DFT results

interstitial O near the interface of SiO2 on 4H-SiC(11-20) (3.5 Å into the amorphous SiO2 from interface 1, bonded to 1 O + 1 Si at charge +1, bonded to 2 Si at charge -2) was studied in HSE06 (remark: one site in one model; shallow levels aren't counted; its depth differs with its charge), where its stable charge with the Fermi level at the VBM of 4H-SiC equals 0.00 e and its stable charge with the Fermi level at the CBM of 4H-SiC equals -2 e.